Calculated properties

| Formula | Space group | Method | Bulk elastic modulus [GPa] |
|---|---|---|---|
| Cd2SnSe2S2 | Fmm2 | PET-OMat-S (machine-learned potential) | 24 |